Simulation summary

Calculations on a carbon-on-silicon substitution complexed with an oxygen-on-nitrogen substitution (C_Si–O_N) in beta-trisilicon tetranitride (charge 0, spin 1/2, on the N site with 3 Si at a mean 1.73 Å, about Cs symmetry, nucleus: C with 3 N at 1.44 to 1.46 Å, part of the defect and with the most spin) with r²SCAN on HSE06 geometries (remark: in a test radical the isotropic part was over 25% off the all-electron value) yield an isotropic HFCC for ¹³C of 257 MHz and an axial component b of the carbon-13 hyperfine tensor (A∥ = a + 2b) of 77.8 MHz.

With ωB97M-V//r²SCAN+rVV10, we obtain for the ligand transfer O* + SOCl2 → O-SOCl* + Cl*, which hands Cl to a top Si atom (originally bonded to 4 O) on amorphous SiO2 with 1.4 free OH per nm² (1.45 nm² cell) (remark: not checked against measurements; one patch of a glass that a learned potential made; the barrier may be largely the molecule's release from another site; the site is in a strained three-membered ring; the surface is metastable, as it has a lower form) a ΔE‡ relative to the adsorbed state of 1.90 eV, a transition state energy with respect to the separated reactants of 1.07 eV, a transition-state energy relative to the final state, ETS − EFS of 2.53 eV and an overall barrier (largest rise from any state to a later one) of 1.90 eV.

With transition-state theory on HSE06-D3(BJ)//r²SCAN+rVV10, we obtain for the etch step (*Si)2(*SiH)SiH + MeOH(g) → (*Si)2(*SiH)Si(OCH3) + H2(g) (MeOH replacing H) on Si(100)-(2×1), with one H on each dimer atom (1.18 nm² cell) (remark: r2SCAN+rVV10 missed its lab check on barriers) a log10 of the rate per empty site in s⁻¹ for gas-phase reactant at 1 Torr crossing the barrier at 25 °C of -18.4, a log10 of the rate per empty site in s⁻¹ for gas-phase reactant at 1 Torr crossing the barrier at 250 °C of -9.8, a log10 of the rate per empty site in s⁻¹ for gas-phase reactant at 1 Torr crossing the barrier at 600 °C of -5.1, a log10 of the kinetic constant in s⁻¹ for the adsorbed molecule passing over the barrier at 25 °C of -12.1, a log10 of the kinetic constant in s⁻¹ for the adsorbed molecule passing over the barrier at 250 °C of -2.0 and a log10 of the kinetic constant in s⁻¹ for the adsorbed molecule passing over the barrier at 600 °C of 3.4.

Calculations on the reaction S(g) → S(surface) on Ni(100) surface carrying 4.2 adsorbed sulfur atoms per nm², with no termination before adsorption (lateral cell area of 0.96 nm²) with rev-vdW-DF2//r²SCAN+rVV10 (remark: r2SCAN+rVV10 missed its lab check; its electronic state is in doubt) yield a mean ΔE_rxn from zero up to this coverage of -6.01 eV.

Calculations on an In atom (neighbours O at 2.04, 2.13, 2.14, 2.18 and 2.30 Å; nearest metal Zn at 3.14 Å; 3.21 Å from the defect) at interstitial H (charge +1; as a hydroxyl; nearest metals Zn at 2.5 Å, Zn at 2.6 Å, Zn at 2.6 Å, In at 2.7 Å and In at 3.2 Å) in InGaZnO4 in a low-density amorphous state at 5.24 g/cm³ with LAK on r²SCAN geometries (remark: such values missed their lab check, which had only other elements; a learned potential made the glass; includes a lasting rearrangement of the glass) yield a nuclear quadrupole interaction constant C_Q(¹¹⁵In) of 146 MHz and a quadrupolar asymmetry of 0.78.

Calculations on the reaction HfCp(OMe)3 → Hf(C5H5)(OMe)2* + OMe* (HfCp(OMe)3 = (cyclopentadienyl)trimethoxohafnium) on OH-terminated amorphous Al2O3 (7.2 OH nm⁻²) (surface cell area 1.11 nm², p = 10 Pa) with transition-state theory on optB88-vdW//r²SCAN+rVV10 (remark: r2SCAN+rVV10 missed its lab check on sticking probabilities; a lower path may exist; crowded by its periodic images; one patch of a glass that a learned potential made; the slab has a lower form; with estimated vibrations) yield a log10 of the rate constant from the adsorbed state in s⁻¹ at 250 °C of 6.9.

With r2SCAN meta-GGA, we obtain for a-InGaZnO (In:Ga:Zn = 5:1:6) with one O atom replaced by F (original O-site coordination: 1 Ga + 3 Zn at 1.87, 2.02, 2.10 and 2.14 Å, respectively) (remark: a learned potential made the glass; not checked against measurements; one site in one model; may include the glass's own relaxation; in a larger cell the conduction band may take its electrons) a (+1/-1) defect level below the bottom of the conduction band of -0.83 eV.

Calculations on a 4-layer stack of H-MoTe2 in AbA BcB CbC BaB stacking (sites labeled bottom to top, uppercase for anions and lowercase for cations) with r²SCAN+rVV10 yield an interlayer gap d between layers 1 and 2 from the bottom, measured between facing atomic planes of 3.567 angstrom, an interlayer gap d between layers 2 and 3 from the bottom, measured between facing atomic planes of 3.523 angstrom and an interlayer gap d between layers 3 and 4 from the bottom, measured between facing atomic planes of 3.570 angstrom.

With r²SCAN+rVV10, we obtain for one HCl molecule in Si46N32C26H28 model of a-SiCN:H at 21 at% H (energetically preferred site in one glass model, centered 2.45 Å from the nearest atom of the unperturbed network, closest approach H–N at 1.73 Å) (remark: not checked against measurements; the glass is a bond-switching model; bonds of the glass change; for the intact gas, which may also react with the glass; counted from a lower form of the glass) a solution energy E_sol (gas-phase reference, negative = bound) of -0.58 eV and a solution-energy zero-point correction ΔE_ZPE of 0.04 eV.

Calculations on a freestanding HfO2 membrane with (112) faces and 8 cation layers, derived from the tetragonal P42/nmc polymorph (3 O replaced with 3 NH per face per 36 Å² surface unit cell, indices based on a 3.6 × 3.6 × 5.2 Å unit cell) with one-shot HSE06 on r²SCAN+rVV10 orbitals and geometries (remark: not checked against measurements) yield a surface energy (mean of both faces, relative to the crystal and free NH3 and H2O at 0 K) of 2.65 J/m², an E_rel w.r.t. bulk monoclinic P21/c, NH3(g) and H2O(g) at 0 K of 907.5 meV per cation, a ΔE_bulk of the parent phase relative to the m-phase (P21/c) of 155.5 meV per cation and a reaction energy relative to the bare film per O replaced by NH, with NH3 consumed and H2O released (negative if favorable) of 0.725 eV.

With DFT (PBEsol), we obtain for (22-49)[1-100] STGB in hcp Ru (remark: not checked against measurements) a work of separation per unit area of 5.11 J/m².

With r²SCAN+SOC, we obtain for hexagonal Zr5CSb3 (P63/mcm) (DFT-r2SCAN optimised crystal structure) an average carrier speed at the Fermi level of 2.41 ×10⁵ m/s.

Calculations on Ca/Zr co-substituted wurtzite Al0.75Sc0.25N with cation-site fractions of 2.08% Ca and 2.08% Zr (cell and ions relaxed to zero stress, one Al34Sc12ZrCaN48 SQS cell, single ferroelectric domain) with r²SCAN+rVV10 (remark: this method missed its lab check) yield a piezoelectric coefficient d33 of 15.4 pm/V, a piezoelectric coefficient d31 of -5.8 pm/V, a piezoelectric coefficient d15 of -3.0 pm/V and a substrate-clamped piezoelectric response d33,f along c of 9.17 pm/V.

With RPBE//PBE0-D3(BJ), we obtain for the gas-phase reaction Al(CH3CH(CH2)CH3)3 → Al(CH3CH(CH2)CH3)2(CH3) + CH3CHCH2 (remark: the same calculation in ωB97M-V missed its lab check on main-group barriers) a ΔH‡_298 (single step) of 136.8 kJ/mol.

With rev-vdW-DF2, we obtain for the SiH2 adsorbate on the Co/Si-terminated CoSi(100) slab with a pre-existing Si adlayer of 12.8 atoms nm⁻² (simulation cell of 1.17 nm² in the surface plane) a total net Bader charge summed over the adsorbate atoms of 0.04 e, an adsorption-induced work function shift Δφ of -0.07 eV and an upper end of the adsorbate's harmonic vibrational spectrum of 2151 cm^-1.

Calculations on the initial uptake of HfCl4 after the inhibitor bis(dimethylamino)dimethylsilane (100 Pa; a layer with a one-molecule gap in each cell wherever it stays) on clean Cu(111) vs. amorphous Al2O3 with 7.2 OH/nm² (precursor partial pressure 10 Pa) with transition-state theory on r²SCAN+rVV10 (no better than guessing on published processes) (remark: this method missed its lab check on sticking probabilities; first steps on ideal surfaces, not a film's selectivity; one patch of a glass that a learned potential made; the limits are for a further step that takes 1 s or no time; the slab has a lower form; this approach missed its lab check on selectivity) yield a lower bound on log10(r_uptake on Cu(111) / r_uptake on Al2O3) at 150 °C of -3.0 and an orders of magnitude by which uptake on Cu(111) is faster than on Al2O3 at 150 °C, upper limit of 0.0.

With RPBE, we obtain for the rock-salt TiC(001) / fcc Ir(111) junction (listed from the bottom up, matched at 11:16 surface cells, strained by up to 1%, each crystal's close-packed rows turned from the last one's by 4°) (remark: the same calculation in r2SCAN missed its lab check; an idealized interface) a work of adhesion (W_adh) between the lower TiC slab and the upper iridium slab of 2.31 J/m².

With rev-vdW-DF2, we obtain for solid Zn(phen)(acac)2 (molecular crystal, space group Pbcn, 4 formula units per primitive cell) a crystal density of 1.498 g/cm³, a minimum cell length of 10.118 angstrom, an intermediate unit cell dimension of 12.412 angstrom and a max(a, b, c) of 15.669 angstrom.

With r²SCAN + T-matrix and Boltzmann transport, we obtain for a hydrogen-on-carbon substitution (H_C) in 3C-carborundum (1×10²⁰ cm⁻³ neutral defects, each with 1 unpaired electron and hydrogen relaxed off-center) (remark: this method missed its lab check; leaves out scattering by the defect's spin or reorientation) an average phonon-defect scattering rate at 2 THz due to force-constant changes only of 0.95 ns⁻¹, an average phonon-defect scattering rate at 3 THz due to force-constant changes only of 9.0 ns⁻¹, an average phonon-defect scattering rate at 4 THz due to force-constant changes only of 190 ns⁻¹, an average phonon-defect scattering rate at 6 THz due to force-constant changes only of 270 ns⁻¹, an average phonon-defect scattering rate at 8 THz due to force-constant changes only of 190 ns⁻¹ and an average phonon-defect scattering rate at 12 THz due to force-constant changes only of 130 ns⁻¹.

With PBEsol + non-self-consistent spin-orbit coupling on rescaled r²SCAN geometries, we obtain for a free-standing 0.41 nm thick (110) film of Ir (Fm-3m) (3 atomic layers, 300 K, current along [1-10]) (remark: not checked against measurements) a Sharvin conductance per unit width with EF shifted by -0.2 eV of 7.44 G₀/nm, a Sharvin conductance per unit width with EF shifted by -0.1 eV of 7.19 G₀/nm, a Sharvin conductance per unit width with EF shifted by +0.1 eV of 8.74 G₀/nm and a Sharvin conductance per unit width with EF shifted by +0.2 eV of 10.4 G₀/nm.

Calculations on a freestanding Hf0.5Zr0.5O2 membrane with (100) faces and 8 cation layers, derived from the tetragonal P42/nmc polymorph (Miller indices referred to a 3.6 × 3.6 × 5.2 Å cell, alternating Hf and Zr planes, clean surface) with LDA on r²SCAN+rVV10 geometries (remark: not checked against measurements) yield a ΔE_bulk of the parent phase relative to the m-phase (P21/c) of 84.5 meV per cation.

With CCSD(T)//ωB97X-D3(BJ), we obtain for ion-pair production in the gas phase (e + BH(OH) → BH⁺ + OH⁻ + e) (remark: not checked against measurements) a minimum energy thermochemically required for the reaction at 0 K of 13.45 eV.

With r2SCAN meta-GGA, we obtain for an In atom (bonded to 6 O; 3.21 Å from the defect) at an O vacancy (charge +2; the missing O was bonded to 1 In and 2 Ga; nearest metals Ga at 2.0 Å, Ga at 2.1 Å, In at 2.2 Å, Ga at 3.2 Å and In at 3.2 Å) in amorphous In-Ga oxide (In:Ga = 3:1) (remark: such values missed their lab check, which had only other elements; a learned potential made the glass) a nuclear quadrupole interaction constant C_Q(¹¹⁵In) of -242 MHz and a quadrupolar asymmetry of 0.26.

With PBEsol ΔSCF on r²SCAN+rVV10 geometries, we obtain for an N atom (in C4H13N2OZr; bonded to 2 C and Zr) of the adsorbed product of the step O-Zr(NMe2)3* + H2O → O-Zr(NMe2)2(OH)* + HNMe2 (earlier: Zr(NMe2)4 binds at O-H and loses NMe2 as HNMe2) on surface-hydroxylated m-ZrO2(-111) (4.5 OH_br/nm²) (surface coverage 0.75 nm⁻²) (remark: its lab check passed, but had no case like this; the product may have lower forms) a N 1s core-electron binding energy (CEBE) from the adsorbate-free substrate's vacuum level on a scale anchored to one measured line of 402.56 eV.